reaction Ru(C6H6)(tmm)* → Ru(tmm)* + C6H6* on Ru(0001) precovered with 7.5 CO per nm², 1.59 nm² cell, tmm: trimethylenemethane by rev-vdW-DF2 (remark: this method missed its lab check on clean surfaces' barriers; the clean surface's value is doubtful; DFT didn't follow the whole path) -> ΔETS relative to the clean surface (gas-phase reference for both) -0.35 eV